First-principles data

Calculations on Y2O3 (space group P21/m) (-0.75% biaxial strain in the (010) plane) with DFT-LDA yield a mean electron mass of 0.95 electron masses. With PBE+U, we obtain for Li3Co3MnO8 (space group R-3m, no. 166) a lattice constant a of 5.661 Å and a lattice constant c of 14.47 Å. Calculations on an ultrathin sheet of InTe with GGA-PBE (remark: without LO-TO splitting) yield a top optical phonon of 194 cm⁻¹. With WC, we obtain for Ta4WTi2C7 (space group Cm, no. 8) a computed band gap of 0.00 eV. Calculations on Zr3Nb2O10 (space group C2/m, no. 12) (ε_[100] = -0.8%, uniaxial) with GGA-PBEsol yield an energy relative to the unstrained cell of 0.332 meV/atom and a uniaxial stress, positive in tension of -1.458 GPa. With GGA-PBEsol, we obtain for Ag2Cu2Al (space group I4mm, no. 107) a density of states within about 0.2 eV of the Fermi level of 0.260 states/eV per atom. With PET-OMAD-S (machine-learned potential), we obtain for a sheet of TaMoS4 (+0.5% uniaxial strain in its plane, at right angles to a shortest lattice vector) an energy relative to the unstrained cell of 0.214 meV/atom and a uniaxial stress, positive in tension of 0.456 N/m. With SCAN, we obtain for Ta6C5 (space group C2/m, no. 12) a computed band gap of 0.00 eV. With GGA-PBE, we obtain for ReSSe (space group R3m) a density of states within about 0.2 eV of the Fermi level of 0.695 states/eV per atom and a mean Fermi velocity of 3.511 10⁵ m/s. With GGA-PBEsol, we obtain for GaP (space group R-3m) (-1.5% biaxial strain in the (0001) plane) an energy relative to the unstrained cell of 5.834 meV/atom and a mean in-plane stress, positive in tension of -3.010 GPa. Calculations on Ta5MoC3N3 (space group P3m1, no. 156) (ε_[11-20] = +2%, uniaxial) with PET-OMat-S (machine-learned potential) yield an energy relative to the unstrained cell of 5.839 meV/atom and a uniaxial stress, positive in tension of 8.458 GPa. With MACE-MPA-0 (machine-learned potential), we obtain for an ultrathin sheet of Ti3S5Te an energy of formation of -1.21 eV per atom.